Calculated properties

Within LAK, AgPdPb8 (space group C222) (remark: doubtful: it includes the strain energy of another functional's geometry) is found to have an energy of mixing from PdPb4 and AgPb4 in the Ccce structure of -5.822 meV/atom.